DFT results

F on O's site in amorphous InGaZnO4 of low density (5.53 g/cm³), mean over sites by r²SCAN (remark: a learned potential made the glass; not checked against measurements; some of its traps are shallow in r2SCAN, and may ionise in a larger cell) -> (1+/1-) level's depth below the conduction band minimum -0.71 eV
a free-standing (101) film of 4 cation layers cut from rutile (P42/mnm) TiO2, bare by r2SCAN+rVV10 (remark: this method missed its lab check) -> cation layer 1–2 spacing change vs. bulk (layer 1 at surface, avg. of both sides) -5.7 %, cation layer 2–3 spacing change vs. bulk (layer 1 at surface, avg. of both sides) 4.6 %